{"formula": "HfVGa", "sg": "Imma", "case": "Ti substituting for V, 1 in 12", "xc": "r2SCAN+SOC", "DOS within ~0.4 eV of E_F [states/eV per atom]": 0.885}
{"formula": "AuSn₃Sb₂", "sg": "I4/mmm", "xc": "PBEsol", "DOS within ~0.4 eV of E_F [states/eV per atom]": 0.460}
{"formula": "MgPd₄Ag₄", "sg": "I4/mmm", "xc": "LDA (VWN)", "DOS within ~0.4 eV of E_F [states/eV per atom]": 0.428}
{"formula": "Sr3MnN3", "sg": "P63/m", "case": "B substituting for N, 1 in 12", "xc": "PBEsol", "DOS within ~0.4 eV of E_F [states/eV per atom]": 0.443, "electron spin polarization in an energy window around E_F [%]": 47.65, "net spin magnetization integrated over the cell [μ_B]": 3.357, "largest on-site spin moment [μ_B]": 0.866}
{"formula": "Hf₂Nb₂VC₅", "sg": "R3m", "xc": "SCAN+rVV10", "DOS within ~0.4 eV of E_F [states/eV per atom]": 0.324}
{"formula": "Ti₂NbSi₆", "sg": "C222", "xc": "MS-PBEl", "DOS within ~0.4 eV of E_F [states/eV per atom]": 0.314}
{"formula": "Fe₆Co₂PtNi", "sg": "P4mm", "case": "Mn(Fe) (next to 4 Fe and 4 Ni), with 4.17% manganese", "xc": "r2SCAN", "DOS within ~0.4 eV of E_F [states/eV per atom]": 0.532, "electron spin polarization in an energy window around E_F [%]": -51.29, "net spin magnetization integrated over the cell [μ_B]": 89.93, "largest on-site spin moment [μ_B]": 3.530}
{"formula": "Ge₇Si₅C₂", "sg": "R3m", "case": "neutral Cᵢ, 42 atoms/cell", "xc": "GFN1-xTB (tight binding)", "DOS within ~0.4 eV of E_F [states/eV per atom]": 0.184}
{"formula": "SrMgRh₂Ge₂", "sg": "P4mm", "case": "Ga(Ge) (site 1 of 2), 1/8 substitution", "xc": "r2SCAN", "DOS within ~0.4 eV of E_F [states/eV per atom]": 0.375}
{"formula": "PtCu₂Ni₄", "sg": "P1̄", "xc": "LDA", "DOS within ~0.4 eV of E_F [states/eV per atom]": 1.424, "electron spin polarization in an energy window around E_F [%]": -37.75, "largest on-site spin moment [μ_B]": 0.462}
{"formula": "Ti₂Hf₂MoC₅", "sg": "R3̄m", "case": "neutral Vac(C) (next to 3 Hf and 3 Mo), 40 atoms/cell", "xc": "r2SCAN", "DOS within ~0.4 eV of E_F [states/eV per atom]": 0.225}
{"formula": "Sn3GeSi12", "sg": "Cm", "xc": "LDA", "DOS within ~0.4 eV of E_F [states/eV per atom]": 0.131}
{"formula": "Zr₄PtAg", "sg": "P4/mmm", "xc": "BEEF-vdW", "DOS within ~0.4 eV of E_F [states/eV per atom]": 0.661}
{"formula": "AuSe6Br2", "sg": "P-1", "case": "neutral Se-on-Br antisite, 27-atom cell", "xc": "EV93", "remark": "doubtful: the average over energy may be far from the value at the Fermi level itself, and can even change the other way", "DOS within ~0.4 eV of E_F [states/eV per atom]": 0.302}
{"formula": "HfFeAl5", "sg": "P4/mmm", "xc": "mBEEF", "DOS within ~0.4 eV of E_F [states/eV per atom]": 0.392}
{"formula": "TaNbMo2C4", "sg": "Cm", "xc": "MS-B86bl", "DOS within ~0.4 eV of E_F [states/eV per atom]": 0.524}